DFT results

| Crystal | Space group | System | Theory | Result |
|---|---|---|---|---|
| orthorhombic WRuO4 | Cmmm | - | GGA-PBEsol | heat of formation -1.59 eV per atom |
| tetragonal lanthanum nickel borocarbide(1 0 0) slab | I4/mmm | thickness t = 7.6 Å | SevenNet-0 (machine-learned potential) | surface energy γ 1.23 J/m² |